Calculated properties

With HSE06, we obtain for tetragonal BaCuAmO2(BO3) (P4bm, No. 100) a calculated band gap of 2.4 eV. Calculations on α-technetium(III) chloride with HSE06 yield a calculated band gap of 1.7 eV. With r2SCAN+rVV10, we obtain for monoclinic Y4SiPTe2 (P2/m, No. 10) a calculated band gap of 0.0 eV. With r2SCAN+rVV10, we obtain for cubic ordered Cs0.5K1.5O (Pn-3m, No. 224) a calculated band gap of 1.8 eV.